Sr3Co3O8 (Cm) by r²SCAN+U shifted to the HSE06 gap => refractive index at 589 nm (nearly perpendicular to the bc plane) 2.78, refractive index at 589 nm (at 9° from c) 2.96, refractive index at 589 nm (along b) 3.19
AgLi2AsO4 (I-42m) by r²SCAN shifted to the HSE06 gap => refractive index at 589 nm (across c) 1.82, refractive index at 589 nm (along c) 1.81
SnBiCsBr6 (P312) by r²SCAN+rVV10 shifted to the HSE06 gap => refractive index at 589 nm (across c) 2.12, refractive index at 589 nm (along c) 2.10
CrSiSe3 (R-3) by r²SCAN+rVV10 shifted to the HSE06 gap => refractive index at 589 nm (across c) 3.53, refractive index at 589 nm (along c) 3.00
BaSeF (C2/m) by r²SCAN+rVV10 shifted to the HSE06 gap => refractive index at 589 nm (along b) 1.98, refractive index at 589 nm (at 25° from c) 2.02, refractive index at 589 nm (at 39° from a) 2.24
TaS4 (C2/c) by r²SCAN+rVV10 shifted to the HSE06 gap => refractive index at 589 nm (along b) 2.79, refractive index at 589 nm (at 4° from c) 2.84, refractive index at 589 nm (nearly perpendicular to the bc plane) 4.23
NpCeBa2S6 (P21/c) by r²SCAN+rVV10 shifted to the HSE06 gap => refractive index at 589 nm (at 16° from a) 2.80, refractive index at 589 nm (at 51° from c) 2.83, refractive index at 589 nm (along b) 2.84
AuAgF7 (Pnma) by r²SCAN shifted to the HSE06 gap => refractive index at 589 nm (along a) 2.65, refractive index at 589 nm (along b) 1.88, refractive index at 589 nm (along c) 1.91